Hf4CoSi (space group P4/mcc) was studied in DFT-r2SCAN, where its average Bader volume per Hf atom equals 17.5 Å3, its average Bader volume per Co atom equals 18.3 Å3 and its average Bader volume per Si atom equals 21.1 Å3.
BaTe3 (space group Pmm2) was studied in r2SCAN+rVV10, where its average Bader volume per Ba atom equals 29.3 Å3 and its average Bader volume per Te atom equals 39.9 Å3.
Pd6BiTe (space group P4/mmm) was studied in DFT-r2SCAN, where its average Bader volume per Pd atom equals 16.3 Å3, its average Bader volume per Bi atom equals 18.5 Å3 and its average Bader volume per Te atom equals 20.0 Å3.
ordered Cs0.75K0.25F (space group Cmmm) was studied in DFT-r2SCAN, where its average Bader volume per Cs atom equals 35.1 Å3, its average Bader volume per K atom equals 21.7 Å3 and its average Bader volume per F atom equals 18.4 Å3.
BaAg3Ga2 (space group P6/mmm) was studied in DFT-r2SCAN, where its average Bader volume per Ba atom equals 27.1 Å3, its average Bader volume per Ag atom equals 22.7 Å3 and its average Bader volume per Ga atom equals 18.6 Å3.
La2MgNi3P4 (space group P-4m2) was studied in DFT-r2SCAN, where its average Bader volume per La atom equals 20.1 Å3, its average Bader volume per Mg atom equals 5.5 Å3, its average Bader volume per Ni atom equals 13.0 Å3 and its average Bader volume per P atom equals 20.2 Å3.
Within DFT-r2SCAN, Ru2MnGa (space group P4/mmm) is found to have an average Bader volume per Ru atom of 16.2 Å3, an average Bader volume per Mn atom of 9.8 Å3 and an average Bader volume per Ga atom of 11.0 Å3.
Within r2SCAN+rVV10, C15H18F2O4 (space group P2_1) is found to have an average Bader volume per C atom of 8.7 Å3, an average Bader volume per H atom of 6.2 Å3, an average Bader volume per O atom of 13.4 Å3 and an average Bader volume per F atom of 14.3 Å3.
Y2NiFeO6 (space group P2_1/c) was studied in r2SCAN+U, where its average Bader volume per Y atom equals 11.9 Å3, its average Bader volume per Ni atom equals 7.9 Å3, its average Bader volume per Fe atom equals 7.0 Å3 and its average Bader volume per O atom equals 11.9 Å3.
Within DFT-r2SCAN, Sr2MgF6 (space group P2_1/c) is found to have an average Bader volume per Sr atom of 16.6 Å3, an average Bader volume per Mg atom of 4.3 Å3 and an average Bader volume per F atom of 15.8 Å3.
Within r2SCAN+rVV10, Sr2SnSe4 (space group P2_1/m) is found to have an average Bader volume per Sr atom of 20.1 Å3, an average Bader volume per Sn atom of 19.4 Å3 and an average Bader volume per Se atom of 37.3 Å3.
Within r2SCAN+U, CaV5O7 (space group P21/c) is found to have an average Bader volume per Ca atom of 10.7 Å3, an average Bader volume per V atom of 8.8 Å3 and an average Bader volume per O atom of 11.5 Å3.
IrPdBi6 (space group R-3) was studied in r2SCAN+rVV10, where its average Bader volume per Ir atom equals 23.4 Å3, its average Bader volume per Pd atom equals 21.7 Å3 and its average Bader volume per Bi atom equals 29.0 Å3.
Within DFT-r2SCAN, Ti4Nb2Mn (space group C2/m) is found to have an average Bader volume per Ti atom of 13.4 Å3, an average Bader volume per Nb atom of 21.8 Å3 and an average Bader volume per Mn atom of 17.5 Å3.
CaPtGaSn (space group Cmc2_1) was studied in DFT-r2SCAN, where its average Bader volume per Ca atom equals 13.7 Å3, its average Bader volume per Pt atom equals 26.4 Å3, its average Bader volume per Ga atom equals 18.1 Å3 and its average Bader volume per Sn atom equals 25.0 Å3.
La6AlSe5 (space group C2/m) was studied in r2SCAN+rVV10, where its average Bader volume per La atom equals 24.2 Å3, its average Bader volume per Al atom equals 36.5 Å3 and its average Bader volume per Se atom equals 33.4 Å3.